First-principles data

According to r2SCAN+SOC, CrV₃Se₈ (No. 166) has a Cr orbital magnetic moment (spin quantization axis along c) of -0.015 μ_B and a m_orb(Cr) for M ∥ a of 0.007 μ_B.